DFT results

We ran r2SCAN on Ir2Al9 in P2_1/c and found that its mean phonon frequency (Ir) is 139 cm-1 and its mean phonon frequency (Al) is 253 cm-1.